crystal & symmetry & method & result \\
\hline
Mn5Al8 & I-43m & r²SCAN & average Mn Bader charge -0.57 e; average Al Bader charge 0.36 e \\
C$_{12}$H$_{10}$Cl$_{2}$HgN$_{4}$ & P-1 & r2SCAN+rVV10 & average Hg Bader charge 0.90 e; average C Bader charge 0.18 e; average N Bader charge -0.72 e; average H Bader charge 0.09 e; average Cl Bader charge -0.53 e \\
calcium gallate & Pna2$_{1}$ & r²SCAN & average Ca Bader charge 1.64 e; average Ga Bader charge 1.91 e; average O Bader charge -1.36 e \\
C21H15ClO & Cc & r2SCAN+rVV10 & average C Bader charge 0.02 e; average H Bader charge 0.07 e; average O Bader charge -1.19 e; average Cl Bader charge -0.25 e \\
La$_{2}$MgAu$_{4}$Al$_{3}$ & P-4m2 & r²SCAN & average La Bader charge 1.60 e; average Mg Bader charge 1.52 e; average Au Bader charge -2.30 e; average Al Bader charge 1.50 e \\
ordered Mg$_{0.5}$Cd$_{0.5}$S & R-3m & r²SCAN & average Mg Bader charge 1.71 e; average Cd Bader charge 1.04 e; average S Bader charge -1.37 e \\
Rb$_{2}$KCuO$_{2}$ & Pnnm & r²SCAN & average Rb Bader charge 0.77 e; average K Bader charge 0.82 e; average Cu Bader charge 0.33 e; average O Bader charge -1.34 e \\
Ca$_{2}$Au$_{3}$Ga$_{2}$ & C2/m & r²SCAN & average Ca Bader charge 1.40 e; average Au Bader charge -0.94 e; average Ga Bader charge 0.01 e \\
alpha-thorium pyrophosphate & - & r²SCAN & average Th Bader charge 2.99 e; average P Bader charge 3.92 e; average O Bader charge -1.55 e \\
CoTa$_{2}$S$_{6}$ & C2/m & r2SCAN+rVV10 & average Co Bader charge 0.63 e; average Ta Bader charge 2.09 e; average S Bader charge -0.80 e \\
C$_{14}$H$_{14}$Sn & P-1 & r2SCAN+rVV10 & average Sn Bader charge 1.57 e; average C Bader charge -0.14 e; average H Bader charge 0.03 e \\
ordered Ta$_{0.5}$Nb$_{0.5}$Mo & F-43m & r²SCAN & average Ta Bader charge 0.27 e; average Nb Bader charge 0.41 e; average Mo Bader charge -0.34 e \\
Ta$_{5}$GeSi$_{2}$ & I4/mcm & r²SCAN & average Ta Bader charge 0.77 e; average Ge Bader charge -1.32 e; average Si Bader charge -1.26 e \\
Ca$_{2}$YAu$_{6}$ & C2/m & r²SCAN & average Ca Bader charge 1.41 e; average Y Bader charge 1.82 e; average Au Bader charge -0.77 e \\
C$_{12}$H$_{6}$N$_{4}$O$_{2}$Zn & Pc & r2SCAN+rVV10 & average Zn Bader charge 1.34 e; average C Bader charge 0.22 e; average O Bader charge -1.26 e; average N Bader charge -0.47 e; average H Bader charge 0.08 e \\
LaAgAu$_{4}$ & F-43m & r²SCAN & average La Bader charge 1.69 e; average Ag Bader charge -0.04 e; average Au Bader charge -0.41 e \\
YMgCo2Ni2 & Imm2 & r²SCAN & average Y Bader charge 1.52 e; average Mg Bader charge 1.54 e; average Co Bader charge -0.64 e; average Ni Bader charge -0.88 e \\
perfluoropentacene (C$_{22}$F$_{14}$) & - & r2SCAN+rVV10 & average C Bader charge 0.42 e; average F Bader charge -0.66 e \\
ZrSeSBr₂ & P1̄, #2 & r2SCAN+rVV10 & average Zr Bader charge 2.09 e; average Se Bader charge -0.26 e; average S Bader charge -0.61 e; average Br Bader charge -0.61 e \\
La2Rh12Si7 & P-6 & r²SCAN & average La Bader charge 1.58 e; average Rh Bader charge -0.71 e; average Si Bader charge 0.77 e \\
AgSe$_{2}$ & Pnnm & r²SCAN & average Ag Bader charge 0.41 e; average Se Bader charge -0.20 e \\
NbVNi & Amm2 & r²SCAN & average Nb Bader charge 0.66 e; average V Bader charge 0.28 e; average Ni Bader charge -0.95 e \\
CaMoON$_{2}$ & P1 & r²SCAN & average Ca Bader charge 1.58 e; average Mo Bader charge 2.41 e; average O Bader charge -1.28 e; average N Bader charge -1.36 e \\
TaW2MoB4 & Pmm2 & r²SCAN & average Ta Bader charge 1.33 e; average W Bader charge 0.70 e; average Mo Bader charge 0.75 e; average B Bader charge -0.87 e \\